Calculated properties

Task: estimate the r2SCAN result for InAlGa₂TeSe₃ [Cm] (+1.6% (100) biaxial strain).
Answer: calculated lowest direct bandgap 0.850 eV

Q: What does vdW-DF-cx give for Al₅N₂As₂Sb [R3m]?
A: The calculated E_gap is 0.00 eV.

Q: What does LAK give for InAu₂Sb [R3̄m]?
A: The DOS within ~0.2 eV of EF is 0.430 states/eV per atom and the mean carrier speed at the Fermi energy is 11.09 10⁵ m/s.

Q: What does PET-OMat-S (machine-learned potential) give for ZrNiP [P6₃/mmc]?
A: The average volume per atom is 14.8 Å³ per atom.